monoclinic hafnium oxide, fluorine-sulfur pair (F_O–S_O), charge state 0, total spin 1/2, O sites with CN = 3 (avg. O–Hf 2.08 Å) and CN = 3 (avg. 2.08 Å), point group ≈ C1
functional: PBEsol on HSE06 geometries
remark: this charge is never the stable one
net spin on all the F atoms: 0.04 electrons
net spin on all the Hf atoms: 0.64 electrons
net spin on all the O atoms: 0.30 electrons
net spin on all the S atoms: 0.02 electrons